Calculations on S1 Te1 Th1 (Pnma, orthorhombic) with r2SCAN+SOC yield a valence-band spin splitting of 0.00 meV, a coefficient α of the SOC-induced valence-band spin splitting of 0.00 eV Å, a SOC-induced conduction-band spin splitting of 0.00 meV and a spin-splitting coefficient α for conduction electrons of 0.00 eV Å.
Calculations on In2 Se3 Zr1 (P2<sub>1</sub>/m, monoclinic) with r2SCAN+SOC yield a valence-band spin splitting of 0.00 meV, a coefficient α of the SOC-induced valence-band spin splitting of 0.00 eV Å, a SOC-induced conduction-band spin splitting of 0.00 meV and a spin-splitting coefficient α for conduction electrons of 0.00 eV Å.
Calculations on MgAl<sub>2</sub>O<sub>4</sub> (magnesium aluminate) (R3m, rhombohedral) with r2SCAN+SOC yield a valence-band spin splitting of 0.00 meV and a SOC-induced conduction-band spin splitting of 0.00 meV.
Calculations on Cs1 F6 Te1 Tl1 (P3, trigonal) with r2SCAN+SOC yield a valence-band spin splitting of 0.00 meV and a SOC-induced conduction-band spin splitting of 150 meV.
With r2SCAN+SOC, we obtain for As1 Cl1 F6 Hg1 (C2, monoclinic) a valence-band spin splitting of 7 meV, a SOC-induced conduction-band spin splitting of 4 meV and a spin-splitting coefficient α for conduction electrons of 0.25 eV Å.
With r2SCAN+SOC, we obtain for Mg3Sb2 (Ia-3) a valence-band spin splitting of 0.00 meV, a coefficient α of the SOC-induced valence-band spin splitting of 0.00 eV Å, a SOC-induced conduction-band spin splitting of 0.00 meV and a spin-splitting coefficient α for conduction electrons of 0.00 eV Å.
With r2SCAN+SOC, we obtain for AlPS<sub>4</sub> (aluminum thiophosphate) (C2/m, monoclinic) a valence-band spin splitting of 0.00 meV, a coefficient α of the SOC-induced valence-band spin splitting of 0.00 eV Å, a SOC-induced conduction-band spin splitting of 0.00 meV and a spin-splitting coefficient α for conduction electrons of 0.00 eV Å.
With r2SCAN+SOC, we obtain for O9 Sb3 Y1 (Cmcm, orthorhombic) a valence-band spin splitting of 0.00 meV, a coefficient α of the SOC-induced valence-band spin splitting of 0.00 eV Å, a SOC-induced conduction-band spin splitting of 0.00 meV and a spin-splitting coefficient α for conduction electrons of 0.00 eV Å.